First-principles data

ωB97M-V/SMD//B3LYP-D4 gives intermediate 2 of the SiF₃-N(SiH₃)₂ + HF reaction (Si–N cleavage, aqueous, silicon nitride cluster model) (1 further explicit water, etchant at 1 mol/L, associative path; at this point: adduct) a Si-N WBO (bond to leaving group) of 0.46, an IAO partial charge of the central Si of 2.06 e and an IAO atomic charge on the departing N atom of -1.12 e.
ωB97M-V/SMD//B3LYP-D4 gives the aqueous-phase TS2 for Si-N bond dissociation of the silicon nitride cluster Si(NH₂)(OH)₂-N(SiH₃)₂ by OH⁻ accompanied by N(CH₃)₄⁺ (3 further explicit waters, etchant at 1 mol/L, its parts already together, associative path; at this point: H transfer) a Si-N WBO (bond to leaving group) of 0.65, an IAO partial charge of the central Si of 1.79 e and an IAO atomic charge on the departing N atom of -1.33 e.
ωB97M-V/SMD//B3LYP-D4 predicts that the second transition state for cleavage of the Si–N bond in the SiCN cluster model SiF₃-NHSi(CH₃)₃ by HF₂⁻ in water (3 further explicit waters, etchant at 1 mol/L, associative path; at this point: 2 H transfers) has a Si-N WBO (bond to leaving group) of 0.66, an IAO partial charge of the central Si of 2.02 e and an IAO atomic charge on the departing N atom of -1.08 e.
ωB97M-V/SMD//B3LYP-D4 gives the second transition state in the aqueous cleavage of the Si-N bond of Si(CH3)3-NHSiH3 (a cluster model of SiCN) by F⁻ with NH4⁺ (3 further explicit waters, etchant at 1 mol/L, its parts already together, associative path; at this point: Si-N breaks) a Si-N WBO (bond to leaving group) of 0.09, an IAO partial charge of the central Si of 1.58 e and an IAO atomic charge on the departing N atom of -1.02 e.
ωB97M-V/SMD//B3LYP-D4 predicts that the third transition state in the aqueous cleavage of the Si-N bond of Si(NH2)3-NHSiH3 (a cluster model of silicon nitride) by water (helped by H3PO4) (3 further explicit waters, etchant at 1 mol/L, associative path; at this point: H transfer) has a Si-N WBO (bond to leaving group) of 0.61, an IAO partial charge of the central Si of 1.74 e and an IAO atomic charge on the departing N atom of -1.08 e.
ωB97M-V/SMD//B3LYP-D4 gives the second intermediate in the aqueous cleavage of the Si-N bond of Si(NHSiH3)(NH2)2-NHSiH3 (a cluster model of silicon nitride) by OH⁻ with N(CH3)4⁺ (3 further explicit waters, etchant at 1 mol/L, its parts already together, associative path; at this point: adduct) a Si-N WBO (bond to leaving group) of 0.72, an IAO partial charge of the central Si of 1.71 e, an IAO atomic charge on the departing N atom of -1.18 e and a Wiberg bond index (WBI) for the new Si-O bond of 0.58.
ωB97M-V/SMD//B3LYP-D4 predicts that the second transition-state structure of Si-N bond rupture in aqueous Si(NH₂)F₂-NHSiH₃ (Si₃N₄ cluster) by HF with added H₃PO₄ (3 further explicit waters, etchant at 1 mol/L, its parts already together, associative path; at this point: Si-F forms and 2 H transfers) has a Si-N WBO (bond to leaving group) of 0.68, an IAO partial charge of the central Si of 1.89 e, an IAO atomic charge on the departing N atom of -1.18 e and a Si-F Wiberg bond order (forming bond) of 0.17.
ωB97M-V/SMD//B3LYP-D4 predicts that the second intermediate in the aqueous cleavage of the Si-N bond of Si(NHSiH3)F2-NHSiH3 (a cluster model of silicon nitride) by H2F3⁻ (3 further explicit waters, etchant at 1 mol/L, associative path; at this point: adduct) has a Si-N WBO (bond to leaving group) of 0.81, an IAO partial charge of the central Si of 1.94 e and an IAO atomic charge on the departing N atom of -1.19 e.
ωB97M-V/SMD//B3LYP-D4 predicts that the intermediate in the aqueous cleavage of the Si-N bond of Si(NH2)3-NH2 (a cluster model of silicon nitride) by water (no further explicit waters, etchant at 1 mol/L, associative path; at this point: adduct) has a Si-N WBO (bond to leaving group) of 0.33, an IAO partial charge of the central Si of 1.72 e, an IAO atomic charge on the departing N atom of -0.77 e and a Wiberg bond index (WBI) for the new Si-O bond of 0.59.
ωB97M-V/SMD//B3LYP-D4 gives the third transition state in the aqueous cleavage of the Si-N bond of Si(NHSiH3)(NH2)2-NHSiH3 (a cluster model of silicon nitride) by two HF (3 further explicit waters, etchant at 1 mol/L, its parts already together, associative path; at this point: Si-F forms) a Si-N WBO (bond to leaving group) of 0.74, an IAO partial charge of the central Si of 1.79 e, an IAO atomic charge on the departing N atom of -1.20 e and a Si-F Wiberg bond order (forming bond) of 0.09.
ωB97M-V/SMD//B3LYP-D4 predicts that the second saddle point along the path for aqueous-phase Si–N cleavage by HF₂⁻ in a Si(OH)₃–NHSiH₃ cluster representing silicon nitride (1 further explicit water, etchant at 1 mol/L, associative path; at this point: 2 H transfers) has a Si-N WBO (bond to leaving group) of 0.57, an IAO partial charge of the central Si of 1.88 e and an IAO atomic charge on the departing N atom of -1.08 e.